| Compound | Space group | System | Theory | Result |
|---|---|---|---|---|
| Re | P63/mmc, #194 | Sb at a substitutional site (Sb_Re) | r²SCAN | net Bader charge of antimony 0.08 e; magnetic moment on the Sb atom 0 μB; Ω_rel 4.7 Å³; nearest Sb–Re separation 2.80 Å |
| HfO2 in the antipolar Pbca structure, dual-substituted on the cation sublattice with 6.25% Ca and 12.5% Ta | - | unstressed, disorder represented by a single Hf26Ta4Ca2O64 quasirandom cell | r²SCAN+rVV10 | cell volume normalised by the number of cation sites 32.91 Å³ |